crystal & case & functional & remark & thermodynamically stable charge state over the entire 4H-SiC band gap [e] \\
\hline
substitutional C on the Si site near the SiO2/4H-SiC(1-100) interface & 4-fold C-coordinated site in 4H-SiC, 2.8 Å away from interface 1 & HISS & one site in one model; shallow levels aren't counted & 0.00 \\